According to r²SCAN ΔSCF on r²SCAN+rVV10 geometries, a surface Zn atom (bonded to 2 O and 2 F, and to O of the adsorbate; 2.6 Å below the adsorbate-free surface's top heavy atom) beside intact adsorbed acetic acid on fluorinated wurtzite ZnO(10-10), with 11.9 F per nm² (coverage 0.75 per nm²) (remark: its lab check passed, but had no case like this; the surface is metastable, as it has a lower form; its calibration, in a metal, may not carry over) has a binding energy E_b of the zinc 2p3/2 level with respect to the vacuum level of the surface without adsorbates (calibrated to one measured line) of 1028.37 eV.
According to r²SCAN+rVV10 on r²SCAN geometries, cleavage through a sheet of Bi on Cu sites in the (111) plane of Cu [Fm-3m] (2.01 Bi per nm² or 1 per 9 primitive cells of the plane, neutral cell, cut between atomic planes 2.06 Å apart) (remark: not checked against measurements) has an ideal work of separation to form two relaxed surfaces of 2.79 J m⁻².
According to HSE, antisite gallium on the arsenic sublattice next to a hydrogen interstitial in ZB gallium monoarsenide (charge 0, spin 1/2, about Cs symmetry, nucleus: Ga with 4 As at 2.45 to 2.47 Å, 6.22 Å from the atom with the most spin, mean of 2 alike) (remark: the isotropic part lacks core polarization) has a ⁶⁹Ga principal hyperfine coupling constant (smallest in magnitude) of 25.3 MHz, an intermediate-magnitude principal value of the ⁶⁹Ga hyperfine tensor of 25.9 MHz and a largest-magnitude principal value of the ⁶⁹Ga hyperfine tensor of 42.6 MHz.
According to harmonic transition-state theory on RPBE//rev-vdW-DF2, the NH₃* + I* → NH₂* + HI* step on the (111) surface of Mo (remark: the barrier may be too low, as DFT didn't follow the whole path; the saddle is mainly another motion than the bond's breaking) has a log10(k_f/s⁻¹) at 200 °C, per site at unit coverages of -9.8, a log10(k_f/s⁻¹) at 300 °C, per site at unit coverages of -5.7, a log10(k_f/s⁻¹) at 400 °C, per site at unit coverages of -2.9 and a common logarithm of the rate constant of the back reaction in s⁻¹ per site, at 300 °C and unit coverages of 10.2.